Computed values

With DFT-r2SCAN, we obtain for the Gd_{In} defect in zinc blende InAs (charge-neutral) (remark: the host's gap nearly or wholly closes in this functional) a Gd self-force constant (same in all directions) of 9.2 eV/Å².